{"formula": "WMn2Ga", "sg": "P4/mmm", "case": "(110) surface, 4.2 Å film", "xc": "HSE06", "remark": "doubtful", "workfunction [eV]": 4.74}
{"formula": "SbSe₂", "sg": "P-3m1, No. 164", "case": "nanosheet, 1 layer thick", "xc": "r2SCAN+D3(BJ)", "workfunction [eV]": 5.38}
{"formula": "Y₄AsTe₃", "sg": "I4/mmm, No. 139", "case": "(100) face, 9.0 Å thin film", "xc": "PBEsol", "workfunction [eV]": 3.00}
{"formula": "YCo₂Ge₂", "sg": "P4/nmm, No. 129", "case": "(100) face, 6.0 Å thin film", "xc": "LDA", "workfunction [eV]": 4.30}
{"formula": "Co2N", "sg": "Pnnm", "case": "(100) surface, 8.4 Å film", "xc": "TASK", "workfunction [eV]": 4.06}
{"formula": "YbPt₃", "sg": "Pm-3m, No. 221", "case": "(111) face, 4.7 Å thin film", "xc": "SOGGA", "workfunction [eV]": 4.03}
{"formula": "FeCo₄Ni", "sg": "P3m1, No. 156", "case": "(11-20) face, 4.9 Å thin film", "xc": "r²SCAN", "workfunction [eV]": 4.38}
{"formula": "Ta₅Ru", "sg": "P4/mmm, No. 123", "case": "(110) face, 6.8 Å thin film", "xc": "HSE06", "workfunction [eV]": 4.75}
{"formula": "Fe₅Co₃PdNi", "sg": "P4mm, No. 99", "case": "(110) face, 5.7 Å thin film", "xc": "PBEsol", "workfunction [eV]": 4.89}
{"formula": "MoReS₃Te", "sg": "Pm, No. 6", "case": "nanosheet, 5L", "xc": "r²SCAN", "remark": "doubtful", "workfunction [eV]": 3.88}
{"formula": "Ti4Nb4Zn", "sg": "I4/mmm", "case": "(100) surface, 14.0 Å film", "xc": "LDA", "workfunction [eV]": 3.15}
{"formula": "CaCu₂Al₂", "sg": "P4/nmm, No. 129", "case": "(100) face, 6.2 Å thin film", "xc": "MS-PBEl", "workfunction [eV]": 3.55}
{"formula": "full-Heusler ScAu₂Al", "case": "(110) face, 4.6 Å thin film", "xc": "MS-B86bl", "workfunction [eV]": 3.95}
{"formula": "Ba₅Ag", "sg": "P4/mmm, No. 123", "case": "(110) face, 11.7 Å thin film", "xc": "BEEF-vdW", "workfunction [eV]": 2.49}
{"formula": "PdNiIn₃", "sg": "P-3m1, No. 164", "case": "(10-10) face, 11.5 Å thin film", "xc": "HSEsol", "workfunction [eV]": 4.49}
{"formula": "Mg6Pd2Cu", "sg": "P-3m1", "case": "(11-20) surface, 6.9 Å film", "xc": "HSE12s", "workfunction [eV]": 3.85}
{"formula": "KCoCl₃", "sg": "P6₃/mmc, No. 194", "case": "(10-10) face, 5.9 Å thin film", "xc": "PBEsol", "workfunction [eV]": 4.59}
{"formula": "La₆RhSn₂", "sg": "P-62m, No. 189", "case": "(10-10) face, 7.3 Å thin film", "xc": "r²SCAN", "workfunction [eV]": 2.56}
{"formula": "Y₃IrAu₂In₃", "sg": "P-62m, No. 189", "case": "(10-10) face, 19.8 Å thin film", "xc": "v2-sregTM", "workfunction [eV]": 3.54}
{"formula": "Sc₂CoSi₂", "sg": "P4/mbm, No. 127", "case": "(100) face, 12.2 Å thin film", "xc": "r2SCAN+rVV10", "workfunction [eV]": 3.57}
{"formula": "Y₃AlSe₂", "sg": "Immm, No. 71", "case": "(001) face, 6.3 Å thin film", "xc": "r²SCAN", "workfunction [eV]": 2.91}
{"formula": "SnZnTe₂", "sg": "P6₃mc, No. 186", "case": "nanosheet, 3L", "xc": "HISS", "remark": "doubtful", "workfunction [eV]": 6.39}
{"formula": "Ca2PdH4", "sg": "I4/mmm", "case": "(100) surface, 5.3 Å film", "xc": "r²SCAN", "remark": "doubtful", "workfunction [eV]": 3.47}
{"formula": "Y₅RhPd₄", "sg": "P4/mmm, No. 123", "case": "(110) face, 4.9 Å thin film", "xc": "r²SCAN", "workfunction [eV]": 2.99}
{"formula": "YbNiAl", "sg": "P-62m, No. 189", "case": "(10-10) face, 22.8 Å thin film", "xc": "r²SCAN", "workfunction [eV]": 2.88}
{"formula": "PdAl₂", "sg": "Fm-3m, No. 225", "case": "(110) face, 6.2 Å thin film", "xc": "r²SCAN", "workfunction [eV]": 4.50}
{"formula": "MgAu₂Sn", "sg": "Fm-3m, No. 225", "case": "(110) face, 9.5 Å thin film", "xc": "r²SCAN", "workfunction [eV]": 4.33}
{"formula": "SrCaAg", "sg": "C2/m, No. 12", "case": "(001) face, 14.5 Å thin film", "xc": "MS-PBEl", "workfunction [eV]": 2.64}
{"formula": "Ti₃MoIr", "sg": "Cmcm, No. 63", "case": "(001) face, 4.4 Å thin film", "xc": "r²SCAN", "workfunction [eV]": 4.32}
{"formula": "Hf₃Nb₂C₃N₂", "sg": "I4/mmm, No. 139", "case": "(110) face, 9.0 Å thin film", "xc": "r²SCAN", "workfunction [eV]": 2.95}
{"formula": "Y6Ru5Ag", "sg": "Immm", "case": "(001) surface, 14.3 Å film", "xc": "r2SCAN+D3(BJ)+SOC", "workfunction [eV]": 3.64}
{"formula": "Ir₃Ni", "case": "thin film exposing the (100) face, approx. thickness 8 Å, Be instead of the outermost Ir", "xc": "HSE06", "workfunction [eV]": 3.80}